{"compound": "gaseous Si2H5Cl⁻", "system": "doublet, anion of: chlorodisilane", "method": "ωB97X-D3(BJ)", "shortest Si–H bond distance [angstrom]": 1.498, "longest Si–H bond distance [angstrom]": 1.520, "Si-Si internuclear distance [angstrom]": 2.381, "Si-Cl bond distance [angstrom]": 2.360}
{"compound": "gaseous SiH2=NH", "system": "name: silanimine", "method": "ωB97X-D3(BJ)", "shortest Si–H bond distance [angstrom]": 1.474, "longest Si–H bond distance [angstrom]": 1.486, "interatomic distance d(Si-N) [angstrom]": 1.587, "N-H bond distance [angstrom]": 1.011}